First-principles data

formula; symmetry; system; experiment; method; remark; result
monoclinic LiO4SiY; #14; calculated at 300 K; -; r²SCAN; -; "ω at 50% κph accumulation 75 cm^-1; ω at 90% κph accumulation 166 cm^-1"
rhombohedral AsSbSnZn; #160; calculated at 600 K; -; r2SCAN+rVV10; -; "phonon thermal conductivity 4.8 W/(m K); lattice thermal conductivity without isotope scattering 4.9 W/(m K); lattice thermal conductivity including grain-boundary scattering (100 nm grains) 2.9 W/(m K); lattice component of thermal diffusivity 3.3 mm²/s; CV 1.47 MJ/(m³ K); heat-capacity-weighted mean anharmonic linewidth relative to frequency (%) 2.9"
scheelite-type scandium vanadate; -; CB electrons; -; HSE06 + spin-orbit coupling; -; "thermoelectric power at 300 K and a carrier density of 1e+18 cm⁻³ -750 uV/K; thermoelectric power at 300 K and a carrier density of 1e+19 cm⁻³ -552 uV/K; thermoelectric power at 300 K and a carrier density of 1e+20 cm⁻³ -357 uV/K; thermoelectric power at 300 K and a carrier density of 1e+21 cm⁻³ -180 uV/K"
monoclinic AsCa2NZn; #11; CB electrons; -; r2SCAN + spin-orbit coupling; The undoped crystal's own electrons and holes change the coefficient by 10 μV/K or more up to 10¹⁸ per cm³ at 900 K, and the second set's often at heavier doping and lower temperature too. Those values hang on the gap, and on giving electrons and holes the same relaxation time. r2SCAN usually makes a gap too narrow. HSE06 gives these bands a gap of 1.45 eV; "thermoelectric power at 900 K and a carrier density of 1e+18 cm⁻³ -408 uV/K; thermoelectric power at 900 K and a carrier density of 1e+19 cm⁻³ -550 uV/K; thermoelectric power at 900 K and a carrier density of 1e+20 cm⁻³ -358 uV/K; thermoelectric power at 900 K and a carrier density of 1e+21 cm⁻³ -167 uV/K"
CaMoSbO6; C2/c; -; -; r2SCAN+U; -; "per-axis rms displacement of Ca atoms from equilibrium at 0 K 0.051 Å; per-axis rms displacement of Mo atoms from equilibrium at 0 K 0.035 Å; per-axis rms displacement of Sb atoms from equilibrium at 0 K 0.033 Å; per-axis rms displacement of O atoms from equilibrium at 0 K 0.057 Å"
tetragonal As4BeSn2Zn; #121; calculated at 300 K; -; r²SCAN; -; "heat-carrier mean free path (median) 200 nm; median vg (heat carriers) 2.3 km/s; median τph (heat carriers) 68 ps"
rhombohedral CsLaS2; #166; p-type conduction; -; HSE06 + spin-orbit coupling; -; "thermoelectric power at 300 K and a carrier density of 1e+18 cm⁻³ 656 uV/K; thermoelectric power at 300 K and a carrier density of 1e+19 cm⁻³ 460 uV/K; thermoelectric power at 300 K and a carrier density of 1e+20 cm⁻³ 281 uV/K; thermoelectric power at 300 K and a carrier density of 1e+21 cm⁻³ 127 uV/K"
Zn2(AsO4)(OH); P-1; electrons; -; HSE06 + spin-orbit coupling; -; "thermoelectric power at 300 K and a carrier density of 1e+18 cm⁻³ -366 uV/K; thermoelectric power at 300 K and a carrier density of 1e+19 cm⁻³ -179 uV/K; thermoelectric power at 300 K and a carrier density of 1e+20 cm⁻³ -52 uV/K"
monoclinic aluminum oxide; #12; p-type conduction; -; HSE06 + spin-orbit coupling; -; "thermoelectric power at 600 K and a carrier density of 1e+18 cm⁻³ 776 uV/K; thermoelectric power at 600 K and a carrier density of 1e+19 cm⁻³ 578 uV/K; thermoelectric power at 600 K and a carrier density of 1e+20 cm⁻³ 379 uV/K; thermoelectric power at 600 K and a carrier density of 1e+21 cm⁻³ 173 uV/K"
monoclinic Au2HfTe3; #12; p-type conduction; -; HSE06 + spin-orbit coupling; -; "thermoelectric power at 300 K and a carrier density of 1e+18 cm⁻³ 493 uV/K; thermoelectric power at 300 K and a carrier density of 1e+19 cm⁻³ 303 uV/K; thermoelectric power at 300 K and a carrier density of 1e+20 cm⁻³ 143 uV/K; thermoelectric power at 300 K and a carrier density of 1e+21 cm⁻³ 41 uV/K"
rhombohedral Ba7O21Ta4Ti2; #166; -; -; r²SCAN; -; "mean on-site interatomic force constant (IFC) for Ba 118 N/m; mean on-site interatomic force constant (IFC) for Ti 365 N/m; mean on-site interatomic force constant (IFC) for Ta 549 N/m; mean on-site interatomic force constant (IFC) for O 191 N/m"
rhombohedral Ag3SSe3Ta; #160; calculated at 300 K; -; r2SCAN+rVV10; -; "cubic-to-harmonic force ratio in percent at classical thermal displacements 20; four-phonon share of heat-carrying phonon scattering in per cent 35; percentage of κ_lat carried by phonon coherences 4"
monoclinic S2Sc3Se2; #12; -; -; r²SCAN; -; "Sc a-axis RMS displacement at 298 K 0.087 Å; √⟨u_b²⟩ of Sc at 298 K 0.085 Å; Sc c-axis RMS displacement at 298 K 0.085 Å; Se a-axis RMS displacement at 298 K 0.084 Å; √⟨u_b²⟩ of Se at 298 K 0.089 Å; Se c-axis RMS displacement at 298 K 0.078 Å"
orthorhombic sodium triniobate; #72; -; -; r²SCAN; -; "electron Fröhlich parameter αe 2.97; polaronic binding energy of a conduction electron 217 meV; polaron mass for electrons 3.6 m_e; average LO phonon energy 70 meV"
Sb4Se3S3; Pmc21; holes; -; HSE06 + spin-orbit coupling; -; "thermoelectric power at 300 K and a carrier density of 1e+18 cm⁻³ 613 uV/K; thermoelectric power at 300 K and a carrier density of 1e+19 cm⁻³ 415 uV/K; thermoelectric power at 300 K and a carrier density of 1e+20 cm⁻³ 220 uV/K; thermoelectric power at 300 K and a carrier density of 1e+21 cm⁻³ 52 uV/K"
MnP4; Cc; -; -; r²SCAN; -; "shortest P–P distance 2.18 Å; minimum manganese–phosphorus bond distance d_min 2.20 Å"
C14 NbCo2; P63/mmc; -; NbCo2 (MgCu2 type, Fd-3m): Debye temperature 495 K (calorimetric, extrapolated to 0 K); r²SCAN; -; "highest phonon frequency ω_max 336 cm^-1; average phonon frequency 176 cm^-1; TD derived from the average phonon frequency 338 K; largest phonon DOS gap 0 cm^-1; vibrational energy at 0 K 32.8 meV per atom; isochoric specific heat capacity (298 K) 0.332 J/(g K)"
InSb2Se; C2/m; holes; -; HSE06 + spin-orbit coupling; -; "thermoelectric power at 900 K and a carrier density of 1e+18 cm⁻³ 35 uV/K; thermoelectric power at 900 K and a carrier density of 1e+19 cm⁻³ 81 uV/K; thermoelectric power at 900 K and a carrier density of 1e+20 cm⁻³ 171 uV/K; thermoelectric power at 900 K and a carrier density of 1e+21 cm⁻³ 47 uV/K"
monoclinic PZT 60/40; #8; -; -; r²SCAN; -; calculated SOC-corrected minimum direct gap 2.96 eV
orthorhombic Al2MnO8Te; #65; calculated at 600 K; -; r2SCAN+U; -; "ω at 50% κph accumulation 123 cm^-1; ω at 90% κph accumulation 376 cm^-1"
orthorhombic Ag3F8P; #21; -; -; r2SCAN and r2SCAN+rVV10; -; max. electronic part of the linear EO coefficient r 0.17 pm/V
orthorhombic LaN4Sr2Ta; #31; -; -; r²SCAN; signs depend on the cell's orientation; "piezoelectric modulus e15 0.31 C/m²; piezoelectric modulus e24 0.17 C/m²; piezoelectric modulus e31 0.40 C/m²; piezoelectric modulus e32 0.60 C/m²; piezoelectric modulus e33 -1.60 C/m²"
tetragonal AgCuSnTe4Zn; #82; CB electrons; -; HSE06 + spin-orbit coupling; -; "(S²σ/τ)_max at T = 300 K 4.4 ×10¹⁰ W/(m K² s); (S²σ/τ)_max at T = 600 K 13 ×10¹⁰ W/(m K² s); (S²σ/τ)_max at T = 900 K 22 ×10¹⁰ W/(m K² s)"
orthorhombic FO7Ta3; #65; -; -; r²SCAN; -; "minimum tantalum–oxygen bond distance d_min 1.90 Å; minimum tantalum–fluorine bond distance d_min 1.95 Å"